{"formula": "Ce1 Cu1 O1 S1", "sg": "P4/nmm", "case": "(100)-oriented surface, 3.8 Å thick", "xc": "PBEsol", "electron affinity (EA) [eV]": 3.6}
{"formula": "ordered PtS0.5Se1.5", "sg": "P2_1/m", "case": "isolated sheet, 2 monolayers", "xc": "HSE06+D3(BJ)", "remark": "doubtful: this k-mesh is coarse for a metal", "electron affinity (EA) [eV]": 4.5}